Calculations on NiIr₆Ga₅ (No. 71) with r2SCAN+SOC yield a Ni orbital moment for magnetization along the b axis of 0.030 μB and a Ni orbital moment for magnetization along the a axis of 0.005 μB.
Calculations on TiFe2Co3 (Cmmm) with r2SCAN+SOC yield a Ti orbital moment for magnetization along the b axis of -0.017 μB and a Ti orbital moment for magnetization along the a axis of -0.016 μB.
Calculations on CrPd4Pt3 (Immm) with r2SCAN+SOC yield a Cr orbital moment for magnetization along [0.22 1 0] of 0.077 μB.
Calculations on RhPt₅ (No. 65) with r2SCAN+SOC yield a Rh orbital moment for magnetization along the b axis of 0.013 μB and a Rh orbital moment for magnetization along the a axis of 0.026 μB.
Calculations on NiPd14Cu (Amm2) with r2SCAN+SOC yield an orbital moment per Ni atom (M ∥ c) of 0.075 μB and a Ni orbital moment for magnetization along the b axis of 0.077 μB.
With r2SCAN+SOC, we obtain for VCrGeC (No. 164) an orbital moment per Cr atom (M ∥ c) of -0.011 μB and a Cr orbital moment for magnetization along the a axis of -0.009 μB.
With r2SCAN+SOC, we obtain for Sc₄Co₃Pd (No. 123) an orbital moment per Sc atom (M ∥ c) of -0.008 μB and a Sc orbital moment for magnetization along the a axis of -0.008 μB.
With r2SCAN+SOC, we obtain for Fe₂Ni₉Ga (No. 123) an orbital moment per Fe atom (M ∥ c) of 0.051 μB and a Fe orbital moment for magnetization along the a axis of 0.050 μB.
With r2SCAN+SOC, we obtain for NbCrSi (P-62m) an orbital moment per Nb atom (M ∥ c) of -0.001 μB, an orbital moment per Cr atom (M ∥ c) of -0.010 μB and a Cr orbital moment for magnetization along the a axis of -0.003 μB.
With r2SCAN+SOC, we obtain for CrFe₅Al₆ (No. 65) a Cr orbital moment for magnetization along the a axis of -0.004 μB and a Cr orbital moment for magnetization along the b axis of -0.004 μB.
With r2SCAN+SOC, we obtain for ScZrCo2Al (Imm2) a Sc orbital moment for magnetization along [0 0.32 1] of -0.003 μB, a Zr orbital moment for magnetization along [0 0.32 1] of -0.002 μB, a Co orbital moment for magnetization along [0 0.32 1] of 0.045 μB, a Sc orbital moment for magnetization along [0 1 −0.15] of -0.002 μB, a Zr orbital moment for magnetization along [0 1 −0.15] of -0.001 μB and a Co orbital moment for magnetization along [0 1 −0.15] of 0.039 μB.
Calculations on Rb₃MoCl₆ (No. 163) with r2SCAN+SOC yield an orbital moment per Cl atom (M ∥ c) of 0.002 μB and a m_orb(Cl) for M ∥ [1 −1 0] of 0.002 μB.
Calculations on CoNi₅Pt₆ (No. 71) with r2SCAN+SOC yield a Co orbital moment for magnetization along the b axis of 0.071 μB and an orbital moment per Co atom (M ∥ c) of 0.078 μB.
With r2SCAN+SOC, we obtain for low-temperature clinopyroxene LiVSi₂O₆ a V orbital moment for magnetization along [0.65 0 1] of -0.038 μB.
With r2SCAN+SOC, we obtain for RbRhTeO₆ (No. 149) an orbital moment per Rh atom (M ∥ c) of 0.007 μB, an orbital moment per O atom (M ∥ c) of 0.006 μB, a Rh orbital moment for magnetization along the a axis of 0.054 μB and an O orbital moment for magnetization along the a axis of 0.006 μB.
With r2SCAN+SOC, we obtain for Nb₆WFe (No. 139) a W orbital moment for magnetization along the a axis of -0.007 μB.
With r2SCAN+SOC, we obtain for CrMnNi₄Sn₂ (No. 166) an orbital moment per Cr atom (M ∥ c) of -0.008 μB, an orbital moment per Mn atom (M ∥ c) of 0.020 μB, a Cr orbital moment for magnetization along the a axis of -0.006 μB and a Mn orbital moment for magnetization along the a axis of 0.019 μB.
With r2SCAN+SOC, we obtain for CoNi₅Rh₄ (No. 12) a m_orb(Co) for M ∥ [104] of 0.080 μB and a Co orbital moment for magnetization along [−0.81 0 1] of 0.089 μB.
Calculations on Co₃Ni₄Ir₂ (No. 12) with r2SCAN+SOC yield an Ir orbital moment for magnetization along the a axis of 0.136 μB and an Ir orbital moment for magnetization along [0.32 0 1] of 0.135 μB.
Calculations on MnReF₆ (No. 148) with r2SCAN+SOC yield an orbital moment per Re atom (M ∥ c) of -0.193 μB.
Calculations on TiFeCuGa (F-43m) with r2SCAN+SOC yield an orbital moment per Fe atom (M ∥ c) of 0.033 μB and a Fe orbital moment for magnetization along the a axis of 0.036 μB.
Calculations on CaMnRhGe2 (I-4m2) with r2SCAN+SOC yield a Mn orbital moment for magnetization along [−0.85 0 1] of 0.018 μB, a Ge orbital moment for magnetization along [−0.85 0 1] of 0.003 μB, a Mn orbital moment for magnetization along the b axis of 0.017 μB and a Ge orbital moment for magnetization along the b axis of 0.002 μB.
With r2SCAN+SOC, we obtain for Ni₆IrZn (No. 123) an orbital moment per Ir atom (M ∥ c) of 0.135 μB and an Ir orbital moment for magnetization along the a axis of 0.165 μB.
Calculations on V2MnGa (Immm) with r2SCAN+SOC yield a Mn orbital moment for magnetization along the b axis of 0.011 μB and a Mn orbital moment for magnetization along the a axis of 0.011 μB.
Calculations on W₂Fe₃Pt₄ (No. 12) with r2SCAN+SOC yield a W orbital moment for magnetization along [1 0 −0.70] of 0.031 μB and a m_orb(W) for M ∥ [304] of -0.006 μB.
With r2SCAN+SOC, we obtain for MnNi5Al4 (P4/mmm) an orbital moment per Mn atom (M ∥ c) of 0.015 μB and a Mn orbital moment for magnetization along the a axis of 0.012 μB.
With r2SCAN+SOC, we obtain for CrNi₅Rh₂ (No. 139) an orbital moment per Cr atom (M ∥ c) of 0.004 μB, an orbital moment per Rh atom (M ∥ c) of 0.059 μB and a Cr orbital moment for magnetization along the a axis of 0.010 μB.
Calculations on CrRuIr₄ (No. 12) with r2SCAN+SOC yield a Cr orbital moment for magnetization along [0.93 0.06 1] of 0.104 μB, a Ru orbital moment for magnetization along [0.93 0.06 1] of 0.018 μB, a Cr orbital moment for magnetization along [1 −0.79 −0.65] of 0.054 μB and a Ru orbital moment for magnetization along [1 −0.79 −0.65] of 0.024 μB.
With r2SCAN+SOC, we obtain for CaV2O4 (C2221) a m_orb(V) for M ∥ [1 −3 0] of -0.023 μB.
With r2SCAN+SOC, we obtain for Y2FeNi9 (Cmmm) an Y orbital moment for magnetization along the a axis of -0.005 μB, a Fe orbital moment for magnetization along the a axis of 0.051 μB, an orbital moment per Y atom (M ∥ c) of -0.006 μB and an orbital moment per Fe atom (M ∥ c) of 0.055 μB.
With r2SCAN+SOC, we obtain for MnNi₂Pd₈ (No. 12) a Mn orbital moment for magnetization along [0.12 0 1] of 0.016 μB, a Ni orbital moment for magnetization along [0.12 0 1] of 0.085 μB, a Mn orbital moment for magnetization along the b axis of 0.016 μB and a Ni orbital moment for magnetization along the b axis of 0.077 μB.
With r2SCAN+SOC, we obtain for MgMnTe₂ (No. 115) an orbital moment per Mn atom (M ∥ c) of 0.025 μB and a Mn orbital moment for magnetization along the a axis of 0.025 μB.